Q: What does HSE06 give for Ni₄PdFe (No. 216)?
A: The formation energy is -0.05 eV/atom.

Experimentally, RbCN (Fm-3m) has a formation enthalpy of -117 kJ/mol (298.15 K).
Q: What does PBEsol give for RbCN (Pmmn)?
A: The formation energy is -0.23 eV/atom.

Q: What does r2SCAN give for Cs3Cl2I (P-3m1)?
A: The formation energy is -2.11 eV/atom.

Task: estimate the r²SCAN-L result for PtRhLa (No. 74) (remark: doubtful: it includes the strain energy of another functional's geometry).
Answer: formation energy -0.93 eV/atom

Task: estimate the PET-OMAD-S+D3(BJ) (machine-learned potential) result for LiNaSe (No. 216).
Answer: formation energy -1.11 eV/atom

Q: What does LDA give for IrRbS₂ (No. 166)?
A: The formation energy is -0.87 eV/atom.

Task: estimate the revTPSS result for Zn₂Pt₂YSr (No. 164).
Answer: formation energy -0.72 eV/atom

Q: What does r2SCAN give for Zn₃RuCu₂Ti₆ (No. 65)?
A: The formation energy is -0.26 eV/atom.